Simulation summary

According to r2SCAN molecular dynamics, the recoil ejection of F from the surface of rearranged form of fluorinated wurtzite ZnO(10-10), with F (kick along the outward normal to the F atom, which has 3 F-Zn bonds to the surface and lies 1.93 Å below the highest atom, 1.34 nm² cell at 0 K, one trajectory after a recoil of 7.238 eV) has an outward z-displacement of F at time 6.35 fs of 0.54 Å, an outward z-displacement of F at time 13.07 fs of 1.07 Å, an outward z-displacement of F at time 19.28 fs of 1.52 Å, an outward z-displacement of F at time 27.92 fs of 2.05 Å, an outward z-displacement of F at time 38.43 fs of 2.58 Å and an outward z-displacement of F at time 49.03 fs of 3.02 Å.